First-principles data

Within rVV10, a nanosheet of MgAl2Se4 [R-3m] (2-layer-thick film) is found to have a cleavage energy of 0.30 J/m².
A sheet of Zr2Se3Te [C2/m] (2 layers) was studied in r2SCAN+D3(BJ), where its cleavage energy equals 0.36 J/m².
A sheet of RhSbSe4 [C2/m] (4 layers) was studied in r2SCAN+D3(BJ), where its cleavage energy equals 0.40 J/m².
Within HSE06+D3, a nanosheet of ordered SnS0.5Se1.5 [R-3m] (2-layer-thick film) is found to have a cleavage energy of 0.21 J/m².
Within DFT (LDA), a nanosheet of ZrTe2 [R-3m] (4-layer-thick film) is found to have a cleavage energy of 0.21 J/m².
Within rVV10, a nanosheet of ordered InSbSe1.5Te1.5 [C2/m] (layer number N = 1) (remark: doubtful: the cells may differ in a second way, such as a distortion that only some of them made, so their differences needn't come from the stated change) is found to have a cleavage energy of 0.43 J/m².
Within PET-OMat-S+D3(BJ) (machine-learned potential), a nanosheet of Sb2SSe2 [R-3m] (2-layer-thick film) is found to have a cleavage energy of 0.34 J/m².
Within r2SCAN+D4, a nanosheet of In2Po5 [C2/m] (layer number N = 1) is found to have a cleavage energy of 0.28 J/m².
A nanosheet of GeTe [R-3m] (layer number N = 1) was studied in rVV10, where its cleavage energy equals 0.37 J/m².
A sheet of Na2HfI6 [R-3] (3 layers) was studied in PET-OMat-S+D3(BJ) (machine-learned potential), where its cleavage energy equals 0.22 J/m².
A nanosheet of CaSn2O3 [Pnma] (layer number N = 1) was studied in r2SCAN+D3(BJ), where its cleavage energy equals 0.39 J/m².
A nanosheet of GaCl [C2/m] (4-layer-thick film) was studied in PET-OMAD-S+D3(BJ) (machine-learned potential), where its cleavage energy equals 0.29 J/m².